Compound; Space group; Case; Method; Remark; Mean electron mass [electron masses]; measured
Sn5O6; P2_1/c, #14; -; vdW-DF-cx; -; 0.67; -
InGa5Te6; Cm, #8; -; PBE+D3(BJ); doubtful; 0.25; -
ZrNBr; -; sheet, -1% biaxial strain in its plane; RPBE; -; 0.57; -
Ga5InAs6; P3m1, #156; -; r2SCAN; -; 0.04; -
ordered InSe0.5S0.5; -; sheet, under an in-plane biaxial strain of +1.5%; r2SCAN; -; 0.22; -
La2LuAlO6; C2/m, #12; -; r2SCAN; -; 1.06; -
SnSi5C6; P31m, #157; -; RPBE; doubtful; 0.40; -
orthorhombic ZnGeN2; Pna2_1, #33; uniaxial strain ∥ [010]: +3%, transverse dimensions constant; PBE; -; 0.16; -
CsPbBr2Cl; P4/mmm, #123; under biaxial strain of -1.6% in the (100) plane; r2SCAN; -; 0.23; -
RbAgCl2; P4/mmm, #123; -; vdW-DF; -; 0.38; -
Ga2Al3As4P; R3m, #160; -; PBE+D3(BJ); -; 0.10; -
WMo3Te8; Imm2; -0.75% uniaxial strain along [001]; LDA; doubtful; 0.53; -
Sr3NAs; Pnma; -; PW91; -; 0.14; -
ZnTe; P6_3mc, #186; -; PBEsol; -; 0.09; ZnTe (cubic (Td), F-43m): electron mass = 0.12 m_e (single crystal)
CSiO4; I41md; +2.4% uniaxial strain along [110]; mBJ; -; 0.49; -
GeO; Cmc2_1, #36; at 1 GPa; GLLB-SC; -; 0.39; -
HfZr2S5Se; P3m1, #156; -; PBE+D3(BJ); -; 0.56; -
HfZrGe2O8; Amm2; -; LDA; -; 0.26; -
cubic perovskite CaHfO3; -; -; PBE; -; 0.51; -
Pb2CuTeO6; I4/m, #87; under biaxial strain of +2% in the (001) plane; PBE+U; -; 1.48; -
ordered Ga0.25Al0.75N; Pm, #6; under biaxial strain of -2% in the (010) plane; PBEsol; -; 0.29; -
CaVAsO6; Cm, #8; (001) in-plane biaxial strain of +1%, no out-of-plane cell relaxation; r2SCAN; doubtful; 4.73; -
ScAlO3; Cm, #8; -; rSCAN; doubtful; 1.66; -
Pb3HfTi2O9; Cmmm, #65; at 2 GPa; BLYP; doubtful; 0.79; -